Simulation summary

Within DFT-r2SCAN, MoCoGe (No. 62) (on the lattice of NbCoGe) is found to have an electronic DOS in a window of about ±0.4 eV centered on the Fermi energy of 0.826 states/eV per atom.